Simulation summary

DFT (r2SCAN) run on Ba2Mg4InSn3 in P-4m2 finished: plasma energy ħω_p = 3.56 eV, square root of the mean-square Fermi velocity = 6.90 ×10⁵ m/s, resistivity–mean free path product (ρλ) = 32.2 ×10⁻¹⁶ Ω m², ω_p,min = 0.79 eV, Drude plasma energy (maximum over directions) = 4.32 eV, best-axis ρλ = 22.4 ×10⁻¹⁶ Ω m²
DFT (r2SCAN) run on Ca3YMg4 in P4/mmm finished: ρλ along the worst axis = 17.1 ×10⁻¹⁶ Ω m², spin polarization of the current = -6 %
hybrid DFT (HSE06) run on NH4NaS in R-3m finished: calculated energy gap = 4.12 eV
DFT (r2SCAN) run on Ca5Ge2N6 in C2/m finished: ΔH_f = -0.94 eV per atom
hybrid DFT (HSE06) run on Cr2Li2O7Pa in Cm, monoclinic finished: magnitude of the largest Cr magnetic moment within atomic spheres = 2.37 Bohr magnetons
DFT (r2SCAN) run on InAl3N4 in Cm finished: stiffness matrix element C11 = 330 GPa, stiffness matrix element C12 = 107 GPa, stiffness matrix element C13 = 125 GPa, stiffness matrix element C22 = 341 GPa, stiffness matrix element C23 = 119 GPa, stiffness matrix element C33 = 325 GPa
DFT (r2SCAN) run on Zr6PtZn in I4/mmm finished: partial DOS of Zr 4d states at E_F per eV and Zr atom = 0.70, partial DOS of Pt 5d states at E_F per eV and Pt atom = 0.21, partial DOS of Zn 3d states at E_F per eV and Zn atom = 0.012
DFT (r2SCAN) run on F8LaNa2Sr in I-4m2, tetragonal finished: mean atomic volume = 15.1 Å^3/atom
DFT (r2SCAN) run on B2La2N2NiRu in P-4m2, tetragonal finished: density of states at the Fermi level = 0.25 per eV per atom
r2SCAN+rVV10 run on C13H18Cl2FeN4O in P1, triclinic finished: EFG V_zz (Fe) = 17.5 ×10²¹ V/m², η of the EFG at Fe = 0.09, EFG V_zz (O) = -11.7 ×10²¹ V/m², η of the EFG at O = 0.75, absolute value of the nuclear quadrupole coupling constant of oxygen = 7.25 MHz, highest O NQR frequency = 2.00 MHz
r2SCAN+rVV10 run on PtSeTe in P3m1, trigonal finished: d_NN(Pt–Se) = 2.58 angstrom, d_NN(Pt–Te) = 2.65 angstrom
DFT (r2SCAN) run on AgLaO8Se2 in P-1, triclinic finished: dE_g/dP = -24.2 meV/GPa, calculated ∂E_g/∂(ln V) = 1.25 eV, calculated slope of the minimum direct gap vs. ln(V/V_0) = 1.85 eV, bulk modulus B = 51.7 GPa
r2SCAN+U run on Ba3Mn2V4O14F2 in C2/m finished: stiffness matrix element C11 = 71.0 GPa, stiffness matrix element C12 = 45.0 GPa, stiffness matrix element C13 = 37.7 GPa, stiffness matrix element C22 = 141 GPa, stiffness matrix element C23 = 31.9 GPa, stiffness matrix element C33 = 103 GPa
r2SCAN+rVV10 shifted to the HSE06 gap run on F7PbSb in P-1, triclinic finished: absorption threshold for vertical transitions at α = 1 μm⁻¹ = 5.90 eV, calculated absorption onset relative to the band gap = 0.38 eV, absorption threshold for vertical transitions at α = 10 μm⁻¹ = 6.36 eV, α_direct at λ = 589 nm = 0.00 per μm, theoretical maximum power conversion efficiency of a 0.5 μm thick solar cell from direct absorption = 0.0 %
DFT (r2SCAN) run on DyK2NpO6 in Fm-3m, cubic (remark: 4f levels left out) finished: hull distance = 12 meV/atom, density ρ = 6.17 g cm⁻³
r2SCAN+rVV10 run on Cu3P2Rb3 in R-3m, rhombohedral finished: EFG V_zz (Cu) = -10.4 ×10²¹ V/m², η of the EFG at Cu = 0.10, absolute value of the nuclear quadrupole coupling constant of copper = 55.3 MHz, highest Cu NQR frequency = 27.7 MHz, EFG V_zz (P) = -0.098 ×10²¹ V/m², η of the EFG at P = 0.00